Simulation summary

a-AlN, reaction Al-N + CH3OH → Al-OCH3 + H-N of one molecule with one Al-N bond, one reaction site selected for a low transition state, bond length 1.86 Å, 4 N on the attacked Al, 4 Al on the leaving N, angles to that bond at N of 86°, 107° and 162° by r2SCAN+rVV10 (remark: a learned potential made the glass; other bonds change too; the molecule falls apart with no barrier; the attacked bond doesn't fully break) -> ZPVE contribution to the reaction energy ΔEr (w.r.t. the gas-phase reactant and guest-free glass) 0.12 eV
a-Si2N2O with coverages of 1.7 nm⁻² for NH2, 3.4 nm⁻² for OH and 3.4 nm⁻² for NH, etch step (*N)(*O)2Si(NH2) + HCl(g) → (*O)2SiCl(NH2) + *NH (HCl breaking the Si-N back bond), at the Si atom initially bonded to two O (1.63, 1.64 Å) and two N (1.71, 1.72 Å), 1.72 Å bond cleaved, 1.18 nm² surface cell by r2SCAN+rVV10 (remark: its edge-sharing tetrahedra may be unusually reactive; one patch of a glass that a learned potential made; one site of one small amorphous model; the surface is metastable, as it has a lower form) -> change in zero-point energy from the separated reactants to the product 0.18 eV
dimer-reconstructed Ge(100)-(2×1) surface with each dimer atom capped by one H, etch step (*Ge)2(*GeH)GeF + F(g) → (*Ge)2GeF2 + *GeH• (F• breaking the Ge-Ge dimer bond), simulation cell with a 1.28 nm² cross-section parallel to the surface by r2SCAN+rVV10 -> zero-point vibrational energy correction to the reaction energy, separated reactants to product 0.03 eV
a-HfSiO4, reaction Hf-O + HBr → Hf-Br + H-O of one molecule with one Hf-O bond, one bond selected for low E_product, r = 1.95 Å, θ(Hf–O–Hf) = 107°, nearest neighbors of attacked Hf: 6 O, of leaving O: 2 Hf by r2SCAN+rVV10 (remark: a learned potential made the glass; other bonds change too; the molecule splits at another bond first; the attacked bond doesn't fully break) -> ZPVE contribution to the reaction energy ΔEr (w.r.t. the gas-phase reactant and guest-free glass) 0.14 eV
H-covered Si(110) surface, apart from the reacting sites, reaction CH3* + H* → CH4(g) (recombinative desorption) at two top atoms that face each other across a trough (Ge-CH3 and Ge-H), cell cross-section 1.25 nm² parallel to the surface by r2SCAN+rVV10 (remark: a state with two lone dangling bonds may have a lower, spin-polarized form) -> zero-point vibrational energy (ZPVE) correction to the reaction energy for forming the separated products 0.01 eV
dimer-reconstructed Si(100)-(2×1) surface with each dimer atom capped by one F, etch step Cl(g) → Cl (on the site's own Si), with the surface's Si-Si parted (the first reaction of Cl• near the Si-Si dimer bond of (*Si)2(*SiF)SiF), simulation cell with a 1.18 nm² cross-section parallel to the surface by r2SCAN+rVV10 (remark: the path was followed in a higher electronic state; without the halogen atom's spin-orbit coupling) -> zero-point vibrational energy correction to the reaction energy, separated reactants to product 0.03 eV
a-GeS2, reaction Ge-S + HCl → Ge-Cl + H-S of one molecule with one Ge-S bond, one bond selected for low E_product, r = 2.14 Å, θ(Ge–S–Ge) = 104°, nearest neighbors of attacked Ge: 3 S, of leaving S: 2 Ge by r2SCAN+rVV10 (remark: a learned potential made the glass; the molecule splits at another bond first; the attacked bond doesn't fully break) -> ZPVE contribution to the reaction energy ΔEr (w.r.t. the gas-phase reactant and guest-free glass) 0.07 eV
bare diamond(100), with symmetric dimers (2×1), etch step O3(g) → O (on 1 C) + O2 (on 1 C) (O3 breaking its O-O bond), simulation cell with a 1.01 nm² cross-section parallel to the surface by r2SCAN+rVV10 (remark: its electronic state is in doubt; r2SCAN+rVV10's magnetism here may be an artefact) -> zero-point vibrational energy correction to the reaction energy, separated reactants to product 0.08 eV
a-Si3N4 surface at coverages of 4.3 nm⁻² for NH2 and 4.3 nm⁻² for NH, etch step (*N)2Si(OH)2 + H2O(g) + H2O(g) → (*N)Si(OH)3 + *NH + H2O(g) (H2O breaking the Si-N back bond, with a second H2O as the proton's relay; once the site has reacted with 1 H2O), at the Si atom initially bonded to two O (1.63, 1.66 Å) and two N (1.75, 1.79 Å), 1.75 Å bond cleaved, 1.16 nm² surface cell by r2SCAN+rVV10 (remark: its edge-sharing tetrahedra may be unusually reactive; one patch of a glass that a learned potential made; one site of one small amorphous model; the surface is metastable, as it has a lower form) -> ZPE correction to the reaction energy (separated reactants → separated products) 0.16 eV
otherwise H-passivated 3C-SiC(001)-2×1, reaction SiH2(g) → SiH2* (addition to dangling bonds; one Si atom bonds to the bare site) at a bare Si atom, adjacent Si-H group, surface supercell of 1.52 nm² by r2SCAN+rVV10 (remark: a structure isn't fully relaxed) -> zero-point vibrational energy (ZPVE) correction to the reaction energy of the product relative to the separated reactants 0.12 eV
a-Ga2O3, reaction Ga-O + HBr → Ga-Br + H-O of one molecule with one Ga-O bond, one typical bond, r = 2.01 Å, θ(Ga–O–Ga) = 112°/136° to it, nearest neighbors of attacked Ga: 6 O, of leaving O: 3 Ga by r2SCAN+rVV10 (remark: a learned potential made the glass; other bonds change too; the molecule falls apart with no barrier; includes a lasting rearrangement of the glass) -> ZPVE contribution to the reaction energy ΔEr (w.r.t. the gas-phase reactant and guest-free glass) 0.18 eV
a-La2Si2O7, reaction La-O + HCl → La-Cl + H-O of one molecule with one La-O bond, for cleavage of one typical La–O bond of length 2.64 Å, La center bound to 8 O, departing O bound to 1 Si and 3 La, angles at O of 94°, 98° and 113° to the bond by r2SCAN+rVV10 (remark: a learned potential made the glass; other bonds change too; the molecule falls apart with no barrier; the attacked bond doesn't fully break) -> ZPVE contribution to the reaction energy ΔEr (w.r.t. the gas-phase reactant and guest-free glass) 0.13 eV
Cl-covered monoclinic HfO2(-111), 9.2 Cl atoms/nm², ligand transfer Cl* + H(Me2amd) → Me2amd* + HCl (Me2amd = N,N'-dimethylacetamidinate), which hands Me2amd to a top Hf atom (originally bonded to 4 O and 3 Cl), simulation cell with a 1.31 nm² cross-section parallel to the surface by r2SCAN+rVV10 (remark: a far lower form of the product probably exists; a surface atom is also pulled from its site; includes the strain of a crowded layer; the product has a lower form) -> ZPE correction to the reaction energy (separated reactants → separated products) -0.11 eV